Computed values

Formula, System, Theory, Remark, Result
reaction Ir(MeCp)(chd)* → Ir(cyclo[C(CH2)CHCHCHCH])(chd)* + H* on Ir(111), "chd: 1,3-cyclohexadiene", harmonic transition-state theory on optB88-vdW//rev-vdW-DF2, the same calculation in rev-vdW-DF2 missed its lab check on barriers, "lg(k_fwd/s⁻¹) at 200 °C 6.5; lg(k_fwd/s⁻¹) at 300 °C 7.8; lg(k_fwd/s⁻¹) at 400 °C 8.7; 300 °C reverse rate constant per site at unit coverages, log10(k/s⁻¹) -14.6; log10 of the fraction of gas-phase collisions with the surface that lead to reaction at 300 °C -0.1"
elementary step BBr3* + * → BBr2* + Br* on Mo(110), -, harmonic transition-state theory on optB88-vdW//rev-vdW-DF2, the same calculation in rev-vdW-DF2 missed its lab check on barriers; the saddle is mainly another motion than the bond's breaking; a reactant or product has no intact minimum, lg(k_fwd/s⁻¹) at 200 °C 11.9; lg(k_fwd/s⁻¹) at 300 °C 12.0; lg(k_fwd/s⁻¹) at 400 °C 12.1; log10 of the fraction of gas-phase collisions with the surface that lead to reaction at 300 °C 0.0